1. Na2AgCl3 (I4/mmm): DFT (PBEsol) bulk modulus 35 GPa
2. Nb4AlC2P (P-6m2): SevenNet-0 (machine-learned potential) bulk modulus 166 GPa
3. Cd2SPo (I-42d): DFT (r2SCAN) bulk modulus 46 GPa
4. Co4Ga3Al (P4/mmm): SevenNet-0 (machine-learned potential) bulk modulus 192 GPa
5. NaAgC2 (P4/mmm): hybrid DFT (HSE06) bulk modulus 38 GPa
6. SnP2O6F2 (P-3): DFT-LDA bulk modulus 44 GPa
7. dihafnium silicide (P-62m): hybrid DFT (HSE06) bulk modulus 146 GPa
8. Ta5W4Ru (P4/mmm): SevenNet-0 (machine-learned potential) bulk modulus 251 GPa
9. Cu2SiTe3 (Fdd2): PET-OMat-S+D3(BJ) (machine-learned potential) bulk modulus 59 GPa
10. Ga2Se2Te (I41md): DFT (r2SCAN) bulk modulus 26 GPa
11. RbCdInBr6 (P312): MACE-MPA-0+D3(BJ) (machine-learned potential) bulk modulus 13 GPa
12. Fe2Co2PtNi (P-3m1): PET-OMat-S (machine-learned potential) bulk modulus 186 GPa
13. TaNbNi (Fddd): DFT (PBEsol) bulk modulus 220 GPa
14. FeCo5Ga6 (Immm): MACE-MPA-0 (machine-learned potential) bulk modulus 170 GPa
15. TiRuRhAl (F-43m): DFT (PBEsol) bulk modulus 228 GPa
16. SrMgAl4 (P6/mmm): DFT (PBEsol) bulk modulus 46 GPa